Simulation summary

compound	symmetry	theory	calculated smallest direct band-gap energy Eg,dir [eV]
MgCrF6	R-3	DFT-HSE06	3.29